{"compound": "a-HfO2 (6.7 OH/nm²)", "system": "reaction O-H* + Hf(NMe2)4 → O-Hf(NMe2)3* + HNMe2 (Hf(NMe2)4 = tetrakis(dimethylamido)hafnium) at a full inhibitor layer of FC6H4NH2 (bound by FC6H4NH2 + OH* → C6H5NF* + H2O; 3.3 per nm²), surface cell area 1.19 nm²", "method": "r²SCAN+rVV10", "remark": "not checked against measurements; a surface atom is drawn up, over an unknown barrier; from a constrained structure, not a true saddle; one patch of a glass that a learned potential made; the inhibitors move aside, over an unknown barrier", "ΔE‡ relative to the separated reactants [eV]": 0.16, "Ea from the adsorbed state [eV]": 1.02, "change in transition-state energy on inhibition, inhibited minus uninhibited, most favourable site on each surface [eV]": 2.21}
{"compound": "bare Ru(0001)", "system": "reaction Hf(NMe2)4 → Hf(NMe2)3* + NMe2* (Hf(NMe2)4 = tetrakis(dimethylamido)hafnium) at a full inhibitor layer of 1,3-diisopropylimidazol-2-ylidene (bound by IiPr → C9H15N2* + ½ H2; 1.9 per nm²), 1.57 nm² cell", "method": "rev-vdW-DF2//r²SCAN+rVV10", "remark": "not checked against measurements; from a constrained structure, not a true saddle", "ΔE‡ relative to the separated reactants [eV]": 4.30, "Ea from the adsorbed state [eV]": 4.93, "change in transition-state energy on inhibition, inhibited minus uninhibited, most favourable site on each surface [eV]": 6.85}
{"compound": "W(110), with half a layer of O in threefold hollows (2×1)", "system": "reaction MoO2Cl2 → MoO2Cl* + Cl* at a full inhibitor layer of aniline (bound by aniline → C6H6N* + ½ H2; 3.5 per nm²), 1.70 nm² cell", "method": "rev-vdW-DF2//r²SCAN+rVV10", "remark": "not checked against measurements; the top may be a constrained point on the way into the layer", "ΔE‡ relative to the separated reactants [eV]": 0.33, "change in transition-state energy on inhibition, inhibited minus uninhibited, most favourable site on each surface [eV]": 2.09}
{"compound": "bare TiN(100) slab", "system": "reaction Ru(chd)(CO)3 → C9H7O3Ru* + H* (by C-H scission, on the surface's metal atoms; Ru(chd)(CO)3 = tricarbonyl(1,3-cyclohexadiene)ruthenium) at a full inhibitor layer of aniline (bound by aniline → C6H6N* + ½ H2; 4.5 per nm²), less one molecule per cell,, surface cell area 1.78 nm²", "method": "rev-vdW-DF2//r²SCAN+rVV10", "remark": "not checked against measurements; from a constrained structure, not a true saddle", "ΔE‡ relative to the separated reactants [eV]": 2.06, "Ea from the adsorbed state [eV]": 2.57, "change in transition-state energy on inhibition, inhibited minus uninhibited, most favourable site on each surface [eV]": 1.92}
{"compound": "bare Cu(111) slab", "system": "reaction [C4H10O3P]* + HfI4 → I* + [C4H10O3P]HfI3* at a full inhibitor layer of butylphosphonic acid (bound by BuPO3H2 → PC4H10O3* + ½ H2; 5.4 per nm²), less one molecule per cell,, surface cell area 1.48 nm²", "method": "r²SCAN+rVV10", "remark": "not checked against measurements; a lower path may exist; the reference layer relaxed to a lower form; the top may be a constrained point on the way into the layer", "ΔE‡ relative to the separated reactants [eV]": 1.58}
{"compound": "a-SiO2 (4.1 OH/nm²)", "system": "reaction O-H* + Ru(tmm)(CO)3 → O-Ru(CO)3(tmm·H)* (Ru(tmm)(CO)3 = tricarbonyl(trimethylenemethane)ruthenium) at a full inhibitor layer of phenylphosphonic acid (bound by PhPO3H2 + OH* → PC6H6O3* + H2O; 3.4 per nm²), surface cell area 1.45 nm²", "method": "HSE06-D3(BJ)//r²SCAN+rVV10", "remark": "not checked against measurements; a surface atom is drawn up, over an unknown barrier; from a constrained structure, not a true saddle; one patch of a glass that a learned potential made; the slab has a lower form", "ΔE‡ relative to the separated reactants [eV]": 4.45, "Ea from the adsorbed state [eV]": 5.05, "change in transition-state energy on inhibition, inhibited minus uninhibited, most favourable site on each surface [eV]": 4.34}